Simulation summary

Calculations on tetragonal MgLaYO₄ in I4mm (6 GPa) with WC yield a calculated band gap of 2.64 eV.